Calculated properties

Within HSE06, Hf substituting for Ge adjacent to Hf substituting for Ge (HfGe–HfGe) in alpha-quartz GeO2 (charge +1, spin 1/2, about C1 symmetry, nucleus: O with 2 Hf at 2.09 to 2.13 Å, with the most spin) (remark: a lower, rearranged state exists) is found to have a ¹⁷O principal hyperfine coupling constant (smallest in magnitude) of 81.3 MHz, an oxygen-17 hyperfine interaction tensor eigenvalue with the middle absolute value of 82.3 MHz, a largest-magnitude principal value of the ¹⁷O hyperfine tensor of -296 MHz and a core contribution to the ¹⁷O Fermi contact term of 107 MHz.
Y substituting for Zr (YZr) in m-ZrO2 (charge 0, spin 1/2, about C1 symmetry, nucleus: O with 3 Zr at 2.05 to 2.17 Å, 2.77 Å from the atom with the most spin) was studied in HSE06 (remark: a lower, rearranged state exists), where its ¹⁷O principal hyperfine coupling constant (smallest in magnitude) equals 0.07 MHz, its oxygen-17 hyperfine interaction tensor eigenvalue with the middle absolute value equals -0.31 MHz, its largest-magnitude principal value of the ¹⁷O hyperfine tensor equals -29.5 MHz and its core contribution to the ¹⁷O Fermi contact term equals 8.26 MHz.
N substituting for O adjacent to Ca substituting for Hf (NO–CaHf) in monoclinic HfO2 (P21/c) (charge +1, spin 1, on the O site with 3 Hf at a mean 2.08 Å, about C1 symmetry, nucleus: O with 4 Hf at 2.13 to 2.28 Å, 2.54 Å from the atom with the most spin) was studied in HSE06, where its ¹⁷O principal hyperfine coupling constant (smallest in magnitude) equals -0.59 MHz, its oxygen-17 hyperfine interaction tensor eigenvalue with the middle absolute value equals -0.73 MHz, its largest-magnitude principal value of the ¹⁷O hyperfine tensor equals -5.95 MHz and its core contribution to the ¹⁷O Fermi contact term equals 1.14 MHz.
Within HSE06, Cu in an interstitial position adjacent to La substituting for Al (Cu_i–La_Al) in sapphire (Al2O3) (charge +3, spin 1, about C1 symmetry, nucleus: O with 1 Cu at 1.91 Å and 4 Al at 1.95 to 2.11 Å, 1.91 Å from the atom with the most spin) is found to have a ¹⁷O principal hyperfine coupling constant (smallest in magnitude) of -3.21 MHz, an oxygen-17 hyperfine interaction tensor eigenvalue with the middle absolute value of -3.31 MHz, a largest-magnitude principal value of the ¹⁷O hyperfine tensor of -50.4 MHz and a core contribution to the ¹⁷O Fermi contact term of 12.4 MHz.
P substituting for Si (PSi) in zircon-type ZrSiO4 (charge -2, spin 1/2, about C1 symmetry, nucleus: O with 1 Si at 1.66 Å and 2 Zr at 2.08 to 2.31 Å, 2.87 Å from the atom with the most spin) was studied in HSE06 (remark: this charge is never the stable one), where its ¹⁷O principal hyperfine coupling constant (smallest in magnitude) equals -12.8 MHz, its oxygen-17 hyperfine interaction tensor eigenvalue with the middle absolute value equals -13.0 MHz, its largest-magnitude principal value of the ¹⁷O hyperfine tensor equals -18.5 MHz and its core contribution to the ¹⁷O Fermi contact term equals 1.04 MHz.
S on O's site in MgO (Fm-3m) (charge +1, spin 1/2, about D2h symmetry, nucleus: O with 6 Mg at 2.11 to 2.18 Å, 2.92 Å from the atom with the most spin, mean of 2 alike) was studied in HSE06, where its ¹⁷O principal hyperfine coupling constant (smallest in magnitude) equals 2.71 MHz, its oxygen-17 hyperfine interaction tensor eigenvalue with the middle absolute value equals 2.79 MHz, its largest-magnitude principal value of the ¹⁷O hyperfine tensor equals -66.1 MHz and its core contribution to the ¹⁷O Fermi contact term equals 19.5 MHz.
Within HSE06, a Ga self-interstitial adjacent to Ca substituting for Ga (Ga_i–Ca_Ga) in monoclinic Ga2O3 (charge +1, spin 1/2, on the Ga site with 6 O at a mean 2.00 Å, about C1 symmetry, nucleus: O with 4 Ga at 1.90 to 2.11 Å, 2.92 Å from the atom with the most spin) (remark: this charge is never the stable one) is found to have a ¹⁷O principal hyperfine coupling constant (smallest in magnitude) of -69.7 MHz, an oxygen-17 hyperfine interaction tensor eigenvalue with the middle absolute value of -69.7 MHz, a largest-magnitude principal value of the ¹⁷O hyperfine tensor of -99.8 MHz and a core contribution to the ¹⁷O Fermi contact term of 7.07 MHz.
Within HSE06, Bi substituting for In (BiIn) in bixbyite In2O3 (Ia-3) (charge +1, spin 1/2, on the In site with 6 O at a mean 2.19 Å, about C2 symmetry, nucleus: O with 3 In at 2.17 to 2.26 Å and 1 Bi at 2.23 Å, 2.23 Å from the atom with the most spin, mean of 2 alike) is found to have a ¹⁷O principal hyperfine coupling constant (smallest in magnitude) of -34.3 MHz, an oxygen-17 hyperfine interaction tensor eigenvalue with the middle absolute value of -34.4 MHz, a largest-magnitude principal value of the ¹⁷O hyperfine tensor of -87.2 MHz and a core contribution to the ¹⁷O Fermi contact term of 14.3 MHz.
Within HSE06, N on O's site next to N on O's site in HfZrO4 (Pc) (polar orthorhombic phase, Hf and Zr in alternate (001) planes, charge -1, spin 1/2, on the O site with 2 Hf and 1 Zr at a mean 2.11 Å and the O site with 2 Hf and 2 Zr at a mean 2.19 Å, about C1 symmetry, nucleus: O with 2 Hf at 2.04 to 2.16 Å and 1 Zr at 2.15 Å, 2.68 Å from the atom with the most spin) (remark: this charge is never the stable one) is found to have a ¹⁷O principal hyperfine coupling constant (smallest in magnitude) of -7.13 MHz, an oxygen-17 hyperfine interaction tensor eigenvalue with the middle absolute value of -7.18 MHz, a largest-magnitude principal value of the ¹⁷O hyperfine tensor of -28.4 MHz and a core contribution to the ¹⁷O Fermi contact term of 5.71 MHz.